Si3GeSn2 in Cm, no. 8, -0.75% uniaxial strain along [001]
functional: MACE-MPA-0 (machine-learned potential)
energy relative to the unstrained structure: 0.326 meV per atom
uniaxial stress σ (positive in tension): -0.547 GPa

Sc2InAlN4 in Cmmm, +2% uniaxial strain along [100]
functional: MACE-MPA-0 (machine-learned potential)
energy relative to the unstrained structure: 4.715 meV per atom
uniaxial stress σ (positive in tension): 6.633 GPa

Nb3W2Mo2 in Fmm2, no. 42, +1.5% biaxial strain in the (001) plane
functional: PET-OMat-S (machine-learned potential)
energy relative to the unstrained structure: 7.234 meV per atom
mean in-plane stress (negative in compression): 4.364 GPa

β-Si3N4 in P63/m, +3% uniaxial strain along [0001]
functional: PET-OMat-S (machine-learned potential)
energy relative to the unstrained structure: 13.20 meV per atom
uniaxial stress σ (positive in tension): 13.05 GPa

Ti3MoCo2 in Fmm2, +1% uniaxial strain along [100]
functional: SevenNet-0 (machine-learned potential)
energy relative to the unstrained structure: 0.407 meV per atom
uniaxial stress σ (positive in tension): 0.918 GPa

33R-silicon carbide, +1% uniaxial strain along [1-100]
functional: DFT-PBE
energy relative to the unstrained structure: 1.486 meV per atom
uniaxial stress σ (positive in tension): 4.520 GPa

low cristobalite (silica), -1% uniaxial strain along [110]
functional: non-SCC DFTB (tight binding)
energy relative to the unstrained structure: 0.259 meV per atom
uniaxial stress σ (positive in tension): -0.603 GPa

In2Ga4PAs5 in Pm, no. 6, +2.4% biaxial strain in the (001) plane
functional: PET-MAD-S 1.6 (machine-learned potential)
energy relative to the unstrained structure: 11.68 meV per atom
mean in-plane stress (negative in compression): 3.103 GPa